Simulation summary

Ca$_2$Nb$_2$O$_7$ (C2/m, no. 12), Na-on-Ca substitution, 1 in 6; optB88-vdW; total spin magnetic moment of the cell 0.999 μ_B; maximum atom-resolved spin moment 0.109 μ_B
TaCo (Cmcm), (010) surface, 8.3 Å film; HISS; computed VBM–CBM gap 0.00 eV
Co$_6$Ga$_5$Al (Cmmm, no. 65), neutral vacancy on the Co sublattice (next to 1 Al and 7 Ga), 36-atom cell, from the pure elements; PBEsol; E$_{form}$ 0.45 eV
AgCuAlInTe$_4$ (I$\bar{4}$, no. 82); LDA; enthalpy of formation -0.26 eV atom⁻¹
CuIn$_4$AlSe$_8$ (P$\bar{4}$2m, no. 111); HSE06; enthalpy of formation -0.69 eV atom⁻¹
Sc$_4$Co$_2$Au (R$\bar{3}$m, no. 166); PBEsol; enthalpy of formation -0.39 eV atom⁻¹
YFeIn$_5$ (P4/mmm, no. 123), neutral Y on the In site (12-fold site), 28-atom cell, from the pure elements; PET-OMat-S (machine-learned potential); E$_{form}$ 0.31 eV
SrLaPt$_2$P$_2$ (P$\bar{3}$m1, no. 164), neutral vacancy on the La sublattice, 24-atom cell, from the pure elements; HSE06 (remark: doubtful: it includes the strain energy of another functional's geometry); E$_{form}$ 6.13 eV